In2TeSe (Ima2, No. 46) was studied in N12 (remark: doubtful: the cell and its end members may not have kept one structure), where its formation energy referenced to the I4/mcm phases of InTe and InSe equals 10.02 meV atom⁻¹.